Simulation summary

r2SCAN+rVV10 run on one Cs atom on free-standing monolayer 1H-MoTe2 with one Mo vacancy, where it lands finished: Bader charge of Cs = 0.86 e, Hirshfeld magnetic moment of Cs = 0.03 Bohr magnetons, N↑ − N↓ = 5 Bohr magnetons, minimum Cs–Te distance = 3.71 angstrom